{"formula": "NaCl-type MgTe", "case": "at 3 GPa", "xc": "DFT-PBE", "enthalpy relative to the wurtzite structure [meV/atom]": -70.55}